Calculated properties

ordered Si0.5Ge0.5 (Imm2, No. 44) by PBE => volume 22.1 Å³ per atom